DFT results

[PET-MAD-S 1.6 (machine-learned potential)] Ta4InSe4S4 [F-43m, No. 216]: E_f = -1.0 eV/atom
[r²SCAN] MgHgZn2Te4 [P3m1, No. 156]: E_f = -0.6 eV/atom
[vdW-DF-C09] Ti3CrCuTe8 [R3m, No. 160] (remark: doubtful: it includes the strain energy of another functional's geometry): E_f = -0.5 eV/atom
[r²SCAN] GaAl3PSb3 [R3m]: E_f = -0.3 eV/atom
[LDA] ScI3 [R-3, No. 148] (remark: doubtful: it includes the strain energy of another functional's geometry): E_f = -1.7 eV/atom [measured: formation enthalpy -531.7 kJ/mol (298 K)]
[rSCAN] KHgSe [C2/m, No. 12] (remark: doubtful: it includes the strain energy of another functional's geometry): E_f = -0.8 eV/atom
[PET-MAD-S 1.6 (machine-learned potential)] In4Ag3AuAs8 [P-1, No. 2] (remark: doubtful: it relaxed to a cell whose proportions differ from the given one's by over 8%): E_f = 0.0 eV/atom
[r²SCAN] Hf5ZrSe8 [P1]: E_f = -1.4 eV/atom
[HSE06] Ti6HfCN6 [R3m, No. 160]: E_f = -1.7 eV/atom
[MACE-MPA-0 (machine-learned potential)] In3Al2PSb4 [Cm, No. 8]: E_f = -0.2 eV/atom
[LDA] LaFeSn3 [I4mm, No. 107] (remark: doubtful: it includes the strain energy of another functional's geometry): E_f = -0.4 eV/atom
[SOGGA] Mo4Co3 [P6/mmm, No. 191]: E_f = 0.0 eV/atom